Calculated properties

When a Ga atom (bonded to 5 O; to 6 O without the defect; 2.26 Å from the defect) at an O vacancy holding two H (charge +2; as one H on metal and a hydroxyl; the missing O was bonded to 2 In, 1 Ga and 1 Zn; nearest metals In at 2.0 Å, Zn at 2.1 Å, Ga at 2.3 Å, In at 2.8 Å and Zn at 3.2 Å) in amorphous InGaZnO4 is calculated with r2SCAN (remark: not checked against measurements; a learned potential made the glass; without the cell's charged background, about 0.2 eV higher per unit of positive charge; with the core hole its sign may differ), the Ga 1s BE shift (initial state only) vs. mean Ga BE of the defect-free film is 0.07 eV and the initial-state gallium 1s core-electron binding energy minus that of the same atom without the defect is 0.53 eV.